{"formula": "Ca3PbF8", "sg": "No. 65", "case": "(001)-plane biaxial strain: -1.5%", "xc": "PET-MAD-S 1.6 (machine-learned potential)", "energy relative to the unstrained structure [meV atom⁻¹]": 2.834, "average in-plane stress (σxx + σyy)/2 (tensile > 0) [GPa]": -2.091}
{"formula": "TiBiFe2O6", "sg": "No. 146", "case": "+2.25% shear deformation between [11-20] and [0001]", "xc": "MACE-MPA-0 (machine-learned potential)", "remark": "not the ground state", "energy relative to the unstrained structure [meV atom⁻¹]": 0.429, "σ_shear [GPa]": 0.516}
{"formula": "ScAl3C3", "sg": "No. 194", "case": "(0001)-plane biaxial strain: +0.75%", "xc": "DFT-r2SCAN", "energy relative to the unstrained structure [meV atom⁻¹]": 1.823, "average in-plane stress (σxx + σyy)/2 (tensile > 0) [GPa]": 3.430}
{"formula": "BaSrCaMgSi2O8", "sg": "No. 156", "case": "uniaxially strained by +3% along [0001]", "xc": "rigid-ion Morse (force field)", "energy relative to the unstrained structure [meV atom⁻¹]": 7.110, "uniaxial stress σ (positive in tension) [GPa]": 5.522}
{"formula": "Pt3Zn3Sn2", "sg": "Pmm2", "case": "-1% biaxial strain in the (010) plane", "xc": "DFT-PBEsol", "remark": "doubtful", "energy relative to the unstrained structure [meV atom⁻¹]": 1.906}
{"formula": "ordered W0.5Mo0.5S2", "case": "2D slab, in-plane strain: +2%, biaxial", "xc": "PET-OMAD-S (machine-learned potential)", "energy relative to the unstrained structure [meV atom⁻¹]": 12.10, "mean in-plane 2D stress (positive = tensile) [N/m]": 3.256}
{"formula": "Pb2Hg3S5", "sg": "No. 119", "case": "(001) plane strained biaxially by -3%, remaining dimensions unchanged", "xc": "DFT-PBEsol", "energy relative to the unstrained structure [meV atom⁻¹]": 17.02, "average in-plane stress (σxx + σyy)/2 (tensile > 0) [GPa]": -3.341}
{"formula": "ordered GaTe0.5S0.5", "sg": "No. 187", "case": "(0001)-plane biaxial strain: +1.5%", "xc": "MACE-MPA-0+D3(BJ) (machine-learned potential)", "energy relative to the unstrained structure [meV atom⁻¹]": 2.852, "average in-plane stress (σxx + σyy)/2 (tensile > 0) [GPa]": 1.171}